Calculated properties

MgMoN2 in P63/mmc, Al on Mg's site, in the growth that favours it most by r2SCAN with HSE06 band edges (remark: further charges may be stable) => formation energy with Fermi level at valence band top (charge +1) 0.30 eV, formation energy with Fermi level at valence band top (charge 0) 1.51 eV
orthorhombic C8H24Cl4N2Pb(110) surface in Cmc21, No. 36, terminated by half a layer of H over H (out of 3 H), H (out of H2Cl), C, C (out of CCl), half a layer of H, H, half a layer of H, half a layer of H, C, Cl (out of CCl), C, H, HCl (out of H2Cl), 2 H (out of 3 H), half a layer of H and Pb, from the bulk band edges by HSE06 hybrid DFT => ionization potential 6.10 eV